DFT results

| formula | system | theory | remark | result |
|---|---|---|---|---|
| gaseous Mo(NtBu)Cl⁺ | triplet, cation of: (tert-butylimido)chloromolybdenum | ωB97X-D3(BJ) | - | zero-point energy 3.495 eV |
| gaseous TaH5⁻ | doublet, anion of: tantalum pentahydride | ωB97X-D3(BJ) | - | zero-point energy 0.739 eV; lowest harmonic wavenumber 125 cm-1; highest harmonic wavenumber 1785 cm-1 |
| gaseous IrH(PF3) | name: hydrido(trifluorophosphine)iridium | ωB97X-D3(BJ) | - | zero-point energy 0.507 eV; lowest harmonic wavenumber 166 cm-1; highest harmonic wavenumber 2430 cm-1 |
| gaseous BMe2I⁻ | doublet, anion of: iododimethylborane | ωB97X-D3(BJ) | the ion is at best metastable | zero-point energy 2.074 eV |
| gaseous NHF2⁻ | doublet, in loosely held pieces, anion of: difluoroamine | ωB97X-D3(BJ) | - | zero-point energy 0.380 eV |
| gaseous BFBr⁺ | singlet, cation of: bromofluoroboron | ωB97X-D3(BJ) | - | zero-point energy 0.193 eV |
| gaseous HfCp2F | name: bis(cyclopentadienyl)fluorohafnium | ωB97X-D3(BJ) | - | zero-point energy 4.669 eV |
| gaseous [(InH3)2]⁺ | doublet, in loosely held pieces, cation of: indium trihydride dimer | ωB97X-D3(BJ) | - | zero-point energy 1.006 eV; lowest harmonic wavenumber 30 cm-1; highest harmonic wavenumber 4274 cm-1 |